First-principles data

## vacancy-ordered double perovskite Cs2PtBr6 [Fm-3m]
r2SCAN meta-GGA results
static εr: 5.7

## monoclinic Ge2PdSi2Ti3 [#6]
MACE-MPA-0 (machine-learned potential) results
minimum optical phonon frequency ω_min at the Γ point (imaginary modes negative): 69.57 cm^-1

## W2IrCo5 [Amm2]
MACE-MPA-0 (machine-learned potential) results
formation energy: -0.12 eV per atom

## In2SbI [P63mc]
HSE06 hybrid DFT results
theoretical electronic band gap: 0.80 eV

## rhombohedral scandium aluminate [#146], R3-ordered, unlike-pair fraction 50%
SevenNet-0 (machine-learned potential) results
formation energy: -3.25 eV per atom

## cubic Ba2ZrTiO6 (barium zirconium titanium oxide) [#225]
GGA-PBE results
remark: doubtful: it includes the strain energy of another functional's geometry
formation energy: -3.15 eV per atom

## MnTiO2Br2 [Pmm2]
DFT-LDA results
maximum local spin moment: 3.893 μ_B

## Zr2Fe3Ni [P63/mmc]
GGA-PBE results
formation energy: -0.30 eV per atom

## 2H-silver
GFN1-xTB (tight binding) results
bulk modulus K: 113 GPa
measured: Ag (phase not stated): bulk modulus = 103.6 GPa (293 K, cubic, from single-crystal elastic constants)

## orthorhombic ScPb2NbO6 (scandium lead niobium oxide) [#25], under biaxial strain of -4.5% in the (010) plane
GGA-PBE results
cell volume per atom: 13.7 Å^3/atom

## SnSi11 [Pmm2], on the lattice of GeSi11
HSE06 hybrid DFT results
remark: doubtful: the step to a band edge, which was taken from another method's bands, may not hold here
theoretical electronic band gap: 0.71 eV

## AlF3 [Pm-3m], +1.5% biaxial strain in the (111) plane
GW (G0W0@PBEsol) results
theoretical Eg^dir: 13.11 eV
measured: unstrained AlF3 (R-3c): band gap = 11.0 eV (approximate value)

## orthorhombic MgAl2ZrO6 (magnesium aluminum zirconium oxide) [#44]
GGA-PBEsol results
cell volume per atom: 9.5 Å^3/atom

## RhMg [Pm-3m], on the lattice of RhAl
r2SCAN meta-GGA results
density of states within about 0.2 eV of the Fermi energy: 0.418 states/eV per atom
G_VRH: 90.53 GPa
isotropic Young's modulus in the Voigt–Reuss–Hill (VRH) scheme: 237.1 GPa
elastic stiffness constant C11: 299.3 GPa
elastic stiffness constant C12: 161.9 GPa
elastic stiffness constant C44: 108.9 GPa

## Zn3In2Si3N8 [Pm], -1.5% uniaxial strain along [100]
GGA-PBEsol results
harmonic mean of the directional hole effective masses: 0.768 m₀
energy relative to the unstrained structure: 1.749 meV atom⁻¹
uniaxial stress (+ tensile, − compressive): -3.130 GPa

## trigonal CGeHfSn [#156]
MACE-MPA-0 (machine-learned potential) results
cell volume per atom: 19.7 Å^3/atom

## ordered WSe1.5S0.5, 2D form, in-plane εxx = εyy = +0.5%
PW91 results
harmonic mean of the directional hole effective masses: 0.431 m₀

## orthorhombic ordered Hf0.5Ti0.5N [#59], under biaxial strain of -2% in the (001) plane
GGA-PBE results
cell parameter a: 3.068 Å
unit-cell parameter b: 4.331 Å
lattice constant c: 6.322 Å
mass density: 10.06 g/cm3
average nearest-neighbor distance: 2.143 Å
distance from nitrogen to the closest atom in its first coordination shell: 2.121 Å

## monoclinic ordered Hf0.5Zr0.5O2 [#11]
DFT-LDA results
remark: doubtful: it includes the strain energy of another functional's geometry
formation energy: -3.90 eV per atom

## CoAg2Cu [R3m], -1% uniaxial strain along [0001]
GGA-PBE results
density of states within about 0.2 eV of the Fermi energy: 0.718 states/eV per atom
average vF: 4.123 10⁵ m/s
spin polarization ratio near the Fermi energy: -58.61 %
maximum local spin moment: 1.753 μ_B
energy relative to the unstrained structure: 0.733 meV atom⁻¹
uniaxial stress (+ tensile, − compressive): -1.524 GPa

## tetragonal Ti-Ta-Co compound Ti2TaCo3 [#123], with the lattice vectors of Ti2TaRu3
DFT-LDA results
average nearest-neighbor distance: 2.594 Å
mean first-shell distance ⟨R⟩ for the Co site: 2.797 Å

## tetragonal BaCdW2O8 (barium cadmium tungsten oxide) [#82]
DFT-LDA results
remark: doubtful
harmonic mean of the directional hole effective masses: 1.786 m₀

## KBa2PCl2 [P-6m2]
PET-OMat-S (machine-learned potential) results
formation energy: -1.77 eV per atom

## cubic palladium(II) selenide [#216]
PET-OMAD-S (machine-learned potential) results
energy relative to the P42/m phase: 238.3 meV atom⁻¹

## Ge2PBr, sheet
DFT-LDA results
conduction band minimum below the vacuum level: 4.75 eV

## BiMn2SbO6 [R3], +0.75% biaxial strain in the (0001) plane
GGA-PBEsol results
maximum local spin moment: 3.648 μ_B
energy relative to the unstrained structure: 1.052 meV atom⁻¹
half-trace of the in-plane stress tensor (compression negative): 2.094 GPa

## CdZnSSe [Cm], +3% biaxial strain in the (010) plane
PET-MAD-S 1.6+D3(BJ) (machine-learned potential) results
cell volume per atom: 24.3 Å^3/atom

## orthorhombic ordered Hg0.5Zn0.5F2 [#65]
DFT-LDA results
effective mass of electrons: 0.39 m₀

## cubic Ca-Pt-Cd compound CaPt2Cd [#225]
r2SCAN meta-GGA results
remark: without LO-TO splitting
top zone-centre optical mode: 232 cm^-1

## orthorhombic W2MoSi6 (tungsten molybdenum silicide) [#21]
r2SCAN meta-GGA results
maximum first-shell bond length around molybdenum: 2.677 Å

## monoclinic H12N6NiO4 [#12], [010] axis strained uniaxially by +2.4%
rev-vdW-DF2 results
maximum local spin moment: 1.449 μ_B
energy relative to the unstrained structure: 0.150 meV atom⁻¹
uniaxial stress (+ tensile, − compressive): 0.687 GPa

## monoclinic ordered Ge0.5Si2.5N4 [#6], under biaxial strain of +3% in the (001) plane
PBE+D3(BJ) results
theoretical electronic band gap: 3.45 eV